| compound | system | method | remark | most stable defect charge state at the valence-band edge of 4H-SiC [e] | stable defect charge in the n-type limit (EF = E_CBM) of 4H-SiC [e] |
|---|---|---|---|---|---|
| interstitial hydrogen close to the interface of SiO2 with the (11-20) face of 4H-SiC | 4H-SiC side of interface 1, 6.8 Å deep, C_1Si_1 in the +1 state, Si_4 in the -1 state | HSE06 | one site in one model; shallow levels aren't counted; its depth differs with its charge | 1 | -1 |